Calculated properties

formula & symmetry & case & functional & filled surface-state position with respect to the VB maximum [eV] & directionally averaged tensile surface stress [N/m] \\
\hline
Lu2WO6 & P2/c & (001) surface, terminated by half a layer of Lu over 2 O & r²SCAN & 0.40 & 1.3 \\